DFT results

Compound & System & Method & Remark & Transition-state energy relative to the separately adsorbed reactants [eV] \\
\hline
ALD surface step BH$_3$* + Cl* → BH$_2$* + HCl* on Ir(111) with 7.8 nm⁻² of preadsorbed Cl & 1.03 nm² cell & optB88-vdW//rev-vdW-DF2 & the same calculation in rev-vdW-DF2 missed its lab check on clean surfaces' barriers; the layer rearranges into a higher form than its reference, and a lower one may exist; the search may have missed a lower arrangement of the layer; further bonds break past the saddle & 0.94 \\